DFT results

Q: What does r2SCAN give for Hf4 Ir7 Si6 (No. 229)?
A: The Fermi-level DOS projected onto iridium d orbitals is 0.1961 per eV per Ir atom.